Calculated properties

Task: estimate the r2SCAN+rVV10 result for Rb2GdYSe4 (P-3m1).
Answer: largest spin moment within a sphere 6.99 μB

Task: estimate the r2SCAN+U shifted to the HSE06 gap result for Ca4ZnFe3Si8O24 (P2).
Answer: onset of direct absorption at 1 per μm 3.71 eV, computed onset above band gap 0.21 eV, onset of direct absorption at 10 per μm 6.60 eV, direct absorption at 589 nm 0.00 per μm and efficiency of an ideal solar cell 0.5 μm thick by direct absorption 0.2 %

Q: What does r2SCAN+rVV10 give for TlPtH2Cl8 (C2/m)?
A: The nearest neighbours (H–Cl) is 1.35 Å, the nearest neighbours (Pt–Cl) is 2.32 Å and the nearest neighbours (Tl–Cl) is 2.81 Å.

Task: estimate the r²SCAN result for Ti10Ge7 (P-31m) (remark: metallic, and in good metals electrons carry most of the heat).
Answer: bulk over shear modulus 1.57, longitudinal sound speed 6.52 km/s, transverse sound speed 3.82 km/s, mean sound speed 4.24 km/s, Debye temperature 501 K and minimum lattice thermal conductivity 1.2 W/(m K)

Q: What does r2SCAN+rVV10 give for Cs3Tl3CdBr8 (R-3m)?
A: The nearest neighbours (Cd–Br) is 2.82 Å, the nearest neighbours (Tl–Br) is 3.31 Å and the nearest neighbours (Cs–Br) is 3.52 Å.

Q: What does r2SCAN+U give for NaBa2Ni3O6 (C2/m)?
A: The net magnetic moment is 0.08 μB/atom.

Task: estimate the r²SCAN result for ScHfZr2P4 (P2/m).
Answer: plasma frequency 5.28 eV, rms Fermi velocity 7.07 ×10⁵ m/s, resistivity times mean free path 13.2 ×10⁻¹⁶ Ω m², lowest plasma frequency 5.09 eV, highest plasma frequency 5.42 eV and resistivity times mean free path along best axis 12.7 ×10⁻¹⁶ Ω m²

Q: What does r²SCAN give for Sc4Rh3Al16 (P4/mmm)?
A: The absorption of a small sphere in water (400 to 700 nm) is 14 μm²/μm³ and the absorption of a small sphere in water (700 to 1350 nm) is 4.3 μm²/μm³.